Calculated properties

## Au3CuGa2 in Pmmn, (001)-oriented surface, 10.8 Å film
GAM results
average DOS within approximately ±0.2 eV of the Fermi level: 0.322 states/eV per atom

## SrAuBi2, (100)-oriented slab, about 7 Å thick (on the ordered crystal's own axes), with Ba for the outermost Sr
DFT-r2SCAN results
remark: doubtful
average DOS within approximately ±0.2 eV of the Fermi level: 0.583 states/eV per atom

## Sc4C2SSe in P-6m2
OFR2 results
average DOS within approximately ±0.2 eV of the Fermi level: 0.070 states/eV per atom

## PtCu3 in Pm-3m, (111) surface, 10.6 Å film
DFT-PBEsol results
average DOS within approximately ±0.2 eV of the Fermi level: 0.429 states/eV per atom

## Mg3Ni2In2 in R-3m, (10-11)-oriented surface, 11.5 Å film
rev-vdW-DF2 results
average DOS within approximately ±0.2 eV of the Fermi level: 0.482 states/eV per atom

## UBN in Cmcm, (100)-oriented surface, 5.3 Å film
DFT-PBEsol results
average DOS within approximately ±0.2 eV of the Fermi level: 1.613 states/eV per atom

## MgTaIr2 in P4/mmm, (110)-oriented surface, 4.2 Å film
vdW-DF3-opt1 results
average DOS within approximately ±0.2 eV of the Fermi level: 0.665 states/eV per atom

## NiAlP in F-43m, (110)-oriented surface, 15.4 Å film
TASK results
average DOS within approximately ±0.2 eV of the Fermi level: 0.127 states/eV per atom

## Ti7Rh in Immm, (100)-oriented surface, 6.1 Å film
vdW-DF3-opt2 results
average DOS within approximately ±0.2 eV of the Fermi level: 1.725 states/eV per atom

## Pd2InAl in P4/mmm
r2SCAN+SOC results
average DOS within approximately ±0.2 eV of the Fermi level: 0.315 states/eV per atom

## NiGe2 in Fm-3m, (111) surface, 13.1 Å film
DFT-r2SCAN results
average DOS within approximately ±0.2 eV of the Fermi level: 0.425 states/eV per atom

## CoAgCu4 in P4mm, (110)-oriented surface, 7.3 Å film
WC results
average DOS within approximately ±0.2 eV of the Fermi level: 0.652 states/eV per atom
largest on-site spin moment: 1.817 μ_B

## Hf5In2, (100)-oriented slab, about 13 Å thick ({211} on the underlying cubic axes), with Zr for the outermost Hf
DFT-HSE06 results
average DOS within approximately ±0.2 eV of the Fermi level: 0.806 states/eV per atom

## SrMnSi in P4/nmm, (100)-oriented surface, 7.9 Å film
DFT (LDA) results
average DOS within approximately ±0.2 eV of the Fermi level: 0.812 states/eV per atom
spin polarization near EF: 0.05 %
largest on-site spin moment: 1.938 μ_B

## Ir3Ni in Pmmm, (110)-oriented surface, 4.4 Å film
HSEsol results
average DOS within approximately ±0.2 eV of the Fermi level: 0.992 states/eV per atom

## Sc5GeTe4 in I4/m, (100)-oriented surface, 4.6 Å film
HSE03 results
average DOS within approximately ±0.2 eV of the Fermi level: 0.478 states/eV per atom

## Ti2Ag3 in P4/nmm
DFT-HSE06 results
average DOS within approximately ±0.2 eV of the Fermi level: 0.360 states/eV per atom
spin polarization near EF: 9.59 %
largest on-site spin moment: 0.806 μ_B

## TaNb2W3 in P4/mmm, (110)-oriented surface, 4.5 Å film
DFT-HSE06 results
average DOS within approximately ±0.2 eV of the Fermi level: 0.932 states/eV per atom

## HfZr5Ru4 in P4/mmm, (110) surface, 4.6 Å film
DFT-PBEsol results
remark: doubtful
average DOS within approximately ±0.2 eV of the Fermi level: 0.890 states/eV per atom

## Sc5Bi in Cmmm, (010)-oriented surface, 13.9 Å film
DFT-HSE06 results
average DOS within approximately ±0.2 eV of the Fermi level: 1.438 states/eV per atom

## Ni2AgCu5 in Pmm2
DFT-HSE06 results
average DOS within approximately ±0.2 eV of the Fermi level: 0.311 states/eV per atom

## PtSbSe in Pmn21
SCAN+rVV10 results
average DOS within approximately ±0.2 eV of the Fermi level: 0.486 states/eV per atom

## Cs2BiF6 in Fm-3m, (111)-oriented surface, 5.4 Å film
DFT (LDA) results
remark: doubtful: the average over energy may be far from the value at the Fermi level itself, and can even change the other way
average DOS within approximately ±0.2 eV of the Fermi level: 0.547 states/eV per atom

## Ti3Ir2Ge3 in P-62m, (10-10)-oriented surface, 18.3 Å film
DFT-HSE06 results
average DOS within approximately ±0.2 eV of the Fermi level: 0.506 states/eV per atom

## FeCoSb4 in P2/m, (110)-oriented surface, 8.4 Å film
DFT-PBEsol results
remark: doubtful
average DOS within approximately ±0.2 eV of the Fermi level: 0.815 states/eV per atom
spin polarization near EF: -2.45 %
largest on-site spin moment: 1.157 μ_B

## Pt7Cu4 in P-1, (010)-oriented surface, 9.2 Å film
rMS-RPBEl results
average DOS within approximately ±0.2 eV of the Fermi level: 1.015 states/eV per atom

## La2Ir2Pt2P3 in I-4m2
optB88-vdW results
average DOS within approximately ±0.2 eV of the Fermi level: 0.380 states/eV per atom

## HfZrCoAs in P21/m
HISS results
average DOS within approximately ±0.2 eV of the Fermi level: 0.426 states/eV per atom

## TaNb2Si2 in P4/mbm, (101)-oriented surface, 12.3 Å film
HSE12 results
average DOS within approximately ±0.2 eV of the Fermi level: 0.395 states/eV per atom

## W2N3 in P63/mmc, 2D sheet, 3 layers
optB88-vdW results
average DOS within approximately ±0.2 eV of the Fermi level: 0.399 states/eV per atom

## TiV4Pt5 in P4/mmm, (110)-oriented surface, 5.7 Å film
DFT-PBEsol results
average DOS within approximately ±0.2 eV of the Fermi level: 1.126 states/eV per atom
spin polarization near EF: 1.08 %
largest on-site spin moment: 0.554 μ_B

## Hf3Si2 in P4/mbm, (100)-oriented surface, 7.0 Å film
DFT-r2SCAN results
average DOS within approximately ±0.2 eV of the Fermi level: 0.991 states/eV per atom